DFT results

At the RPBE level, N-decorated Σ5 (310)[001] symmetric tilt GB in face-centred cubic Cu (1.24 solutes per nm² of boundary) (remark: the same calculation in r2SCAN missed its lab check) shows a ΔE_seg of the lowest-energy segregation site vs. the most stable bulk Cu site (negative = favourable) of -0.70 eV.